Formula, Space group, System, Method, Remark, Result
MnCu2Zn6(010), #12, 5.7 Å film, r²SCAN, not the ground state, workfunction 4.22 eV
BaCaZnSe3, #63, "La_Ba defect, 1 in 6", r²SCAN+SOC, doubtful: it includes the strain energy of another functional's geometry, substitutional energy 1.28 eV
NaBaNb2O6, #65, "Nb_i^{0} defect, 30-atom cell", PBEsol+DMFT, -, largest long-lived d-shell local moment in the paramagnetic state 0.841 Bohr magnetons; maximum instantaneous local moment of a d shell 1.648 Bohr magnetons
CaAu2Zn5(010), #71, 11.1 Å film, r²SCAN, -, workfunction 3.93 eV
HfCrSi, Pnma, "(010) surface, 6.8 Å film", GGA-PBEsol, -, electronic density of states near the Fermi level (within about 0.2 eV) 0.708 states/eV per atom
CaPtAl(010), #57, 11.3 Å film, HSE, -, calculated bandgap energy 0.00 eV
BaSrCa2Te8, P422, -, HSE, -, formation energy from the elements -1.26 eV atom⁻¹
Ba4Sr4Ca5(101), #87, 5.5 Å film, PET-OMat-S (machine-learned potential), -, surface energy γ 0.34 J/m^2
Sc5Si2Bi, #69, "Si_Bi^{0} defect, 32-atom cell, from the pure elements", r²SCAN+D3(BJ), -, E_f 0.11 eV
Cu2HfSe3, #11, -, rVV10, without LO-TO splitting, highest-frequency Γ mode without LO–TO splitting 241 cm-1
Li3CuCl4, #160, "V_Cl^{0} defect (site 3 of 4), 32-atom cell", r²SCAN, -, mean outward NN displacement Δr around the defect -0.087 Å; max. displacement of host atoms 0.107 Å
Nb2FePd(110), #123, 7.9 Å film, GGA-PBEsol, -, surface energy γ 2.36 J/m^2
IrRhNiAl3, #156, "V_Rh^{0} defect, 36-atom cell, from the pure elements", SOGGA, -, E_f 1.61 eV
Pb7SSe2Te4, #1, "Bi_Te defect (site 4 of 4), 1 in 8", r²SCAN, doubtful: it includes the strain energy of another functional's geometry, substitutional energy 1.75 eV
anti-CdI2-type dititanium oxide, #164, "S_O defect, 1 in 9", GGA-PBEsol, -, substitutional energy 3.77 eV
Cs2KMoBr6, #225, -, r²SCAN, -, cell volume per atom 37.1 Å³ per atom
Mg2Zn3Se2Te3(11-20), #160, 4.3 Å film, GGA-PBEsol, -, E_vac − E_CBM 3.31 eV
Sc5Ga2Te, #69, "V_Te^{0} defect, 32-atom cell", HISS, -, electronic density of states near the Fermi level (within about 0.4 eV) 0.677 states/eV per atom
Zr3PdAu2Zn3, #189, -, GGA-PBEsol, -, B0 134 GPa
Ni4Au2Sn7(100), #12, 13.2 Å film, r²SCAN, -, workfunction 4.55 eV
Sr6ZnBi2, P-62m, "(10-10) surface, 15.3 Å film", MACE-MPA-0 (machine-learned potential), -, surface energy γ 0.34 J/m^2
KTlO2, R-3m, "(11-20) surface, 6.9 Å film", DFT-LDA, doubtful: it includes the strain energy of another functional's geometry, surface energy γ 0.82 J/m^2
Te2Se, R3m, "neutral Te vacancy (6-fold site), 48-atom cell, Te-rich", TM, doubtful: it includes the strain energy of another functional's geometry, E_f 0.79 eV
ScPdSi(001), #62, 14.9 Å film, r²SCAN+SOC, -, electronic density of states near the Fermi level (within about 0.2 eV) 0.666 states/eV per atom
PtPd2Ge4(11-20), #166, 7.9 Å film, HSE, -, workfunction 4.66 eV
Rb2In2As2O, #12, "N_O defect, 1 in 4", DFT-LDA, -, total magnetization of the cell 0.997 Bohr magnetons; largest single-site spin moment (m_max) 0.499 Bohr magnetons
Sc8Bi3AsTe4, #166, "Cl_Te defect (site 1 of 2), 1 in 8", r²SCAN+SOC, doubtful: it includes the strain energy of another functional's geometry, substitutional energy -0.09 eV
RuCoAg2, #164, -, MS-PBEl, doubtful: it includes the strain energy of another functional's geometry, formation energy from the elements 0.41 eV atom⁻¹
BaTa2O6 (barium metatantalate), #162, "(11-20) surface plane, 10.7 Å film", r²SCAN, -, ionization energy 7.42 eV
LuB2C(010), #55, 13.5 Å film, HSE, -, calculated bandgap energy 0.00 eV
La2Cu3Ge, Fmmm, "neutral Ge vacancy, 36-atom cell, from the pure elements", r²SCAN, -, E_f 2.26 eV
In2GaAlSb4, #6, "V_Sb^{0} defect (site 7 of 8), 32-atom cell, from the pure elements", BEEF-vdW, doubtful: it includes the strain energy of another functional's geometry, E_f 1.40 eV